DFT results

According to HSE06-D3(BJ)//r2SCAN+rVV10, the ligand transfer F* + In(CH3)3 → CH3* + InF(CH3)2, which hands CH3 to a top Zr atom (originally bonded to 5 F and 3 O) on fluorinated m-ZrO2(-111) with 18.0 F/nm² (1.33 nm² surface cell) (remark: r2SCAN+rVV10 missed its lab check on barriers; a lower path may exist; a more strongly bound state lies off this path; the starting site has a lower form; the surface is metastable, as it has a lower form) has an overall activation barrier including product desorption (maximum energy increase from any state to a subsequent one) of 1.65 eV.
According to r2SCAN, Sc at the Σ11 (332)[1-10] symmetric tilt grain boundary in bcc Mo (one solute per 0.93 nm² of boundary area) (remark: not checked against measurements) has a solute segregation energy at the as-cleaved fracture surface, no redistribution to more stable sites, relative to a substitutional site in bulk Mo (negative means attraction to the surface) of -0.92 eV.
According to r2SCAN+rVV10 on r2SCAN geometries, one impact of a neutral 25 eV Ar atom on Br/Si(100)-(2×1) (two Br per dimer, one on each atom) (θi = 0°, aim point 0.1 Å off the centre of the largest gap between the top atoms, impact parameters 1.90 Å to Si (1.2 Å below the top) and 0.15 Å to Si (2.5 Å below the top), T = 0 K, at the instant of maximum force on the projectile) (remark: not checked against measurements; one trajectory, not a mean) has a P.E. w.r.t. the resting slab and a non-interacting projectile of 13.57 eV.
According to LAK on r2SCAN geometries, rutile GeO2 (P42/mnm) with Nb/(Nb+Ge) = 6.25% (2.2×10²¹ cm⁻³) (neutral dopants in a periodic supercell, undoped r2SCAN lattice parameters, without SOC) (remark: not checked against measurements) has a total magnetization per dopant atom of 1 μ_B, a local magnetic moment of Nb of 0.78 μ_B and a magnetic moment on the atoms neighboring Nb of -0.05 μ_B.
At the r2SCAN level, F on O's site next to a vacancy of Hf in HfSiO4 in I41/amd (charge -1) shows a Bader effective charge of an individual O atom at a distance of 3.1 Å from the defect center of -0.85 e, a Bader effective charge of an individual O atom at a distance of 3.2 Å from the defect center of -1.42 e, a q_Bader(O) averaged over 2 atoms 3.3 Å from the defect center of -1.48 e, a q_Bader(O) averaged over 3 atoms 3.5 Å from the defect center of -1.49 e and a Bader effective charge of an individual Si atom at a distance of 3.9 Å from the defect center of 3.18 e.
At the r2SCAN+rVV10 level, an F atom (bonded to Al of the surface; the higher in binding energy of 2 such) of reacted hexafluorobutadiene (split into 3 × F (on Al) and C4F3 (on Al and N)) on clean AlN(10-10) (θ = 1.08 nm⁻²) (remark: other products may be lower) shows an interatomic distance of the F-Al bond (adsorbate to substrate) of 1.66 Å and a height z (z = 0 at the top heavy atom of the adsorbate-free surface) of 1.7 Å.
According to ωB97X-D3(BJ), the pre-reaction complex of the gas-phase protolysis Ta(NH2)F4 + NH3 → Ta(NH2)2F3 + HF (spin singlet) has a length of the Ta–F bond that is cleaved in the reaction of 1.91 Å, a Ta–F Mayer BO (bond cleaved in the reaction) of 0.97, a length of the H–N bond that is cleaved in the reaction of 1.02 Å, a H–N Mayer BO (bond cleaved in the reaction) of 0.97, a Ta-N internuclear distance for the bond formed in going from reactants to products of 2.37 Å and a Mayer bond order of the Ta–N bond formed in the reaction of 0.37.
At the r2SCAN+rVV10 level, polar orthorhombic (Pca21) Hf0.5Zr0.5O2 with Ce on 12.5% of the cation sites ((001) film at -2% biaxial strain, one quasi-random Hf14Zr14Ce4O64 cell, uniform polarization reversal with the polar and spacer layers swapping roles) shows a mean anion–cation relative displacement of 0.556 Å and a mean effective charge of an anion over its switching displacement of -2.02 e.
At the HSE06 level, a pair made of a Hf-for-Al substitution and a Mg-for-Al substitution in theta-Al2O3 (charge +1, spin 1/2, on the Al site with 6 O at a mean 1.93 Å and the Al site with 6 O at a mean 1.93 Å, about C1 symmetry, nucleus: O with 2 Al at 1.73 Å and 1 Mg at 1.97 Å, 2.9 Å from the atom with the most spin) (remark: HSE06, which gave the structure, may spread the hole too far) shows a local p-channel spin population (PAW-sphere projection) of 0.021 electrons.
According to r2SCAN, an O atom (bonded to 3 Ga; to 1 In and 3 Ga without the defect; 2.57 Å from the defect) at interstitial H (charge -1; as H on metal; nearest metals In at 1.8 Å, In at 2.0 Å, Ga at 2.7 Å, Ga at 2.9 Å and Ga at 3.0 Å) in amorphous InGaO_x (In/Ga = 1/2) (remark: not checked against measurements; a learned potential made the glass; usually not the lowest form at this charge; without the cell's charged background, about 0.2 eV higher per unit of positive charge; with the core hole its sign may differ) has a ΔEB(O 1s, initial state) with respect to the pristine-film O average of 0.57 eV and an initial-state O 1s core-level binding energy shift relative to the same atom in the defect-free structure of -0.08 eV.
According to r2SCAN+rVV10, an In atom (in C2H6In; bonded to 2 C, and to 2 N of the surface) of the adsorbed product of the step N-H* + InMe3 → N-InMe2* + CH4 on TiN(111), with a full layer of NH in the places of the next N (coverage 1.08 per nm²) (remark: an idealized termination; the product may have lower forms) has a r(In-C) of 2.19 Å, a smallest r(In–N) to a substrate atom of 2.15 Å, a longest In–N(surf) bond length of 2.40 Å and a height z (z = 0 at the top heavy atom of the adsorbate-free surface) of 1.8 Å.
According to rev-vdW-DF2 with HSE06 band edges, Cd on Al's site in ScAl7N8 in Cm (an ordered alloy, on the 2a site with 4 N neighbours at a mean 1.91 Å, with the pure elements as reservoirs) (remark: not converged with the cell's size; not checked against measurements) has a formation energy for EF in the middle of the band gap of 4.39 eV and a most stable charge state with the Fermi level at midgap of -1 e.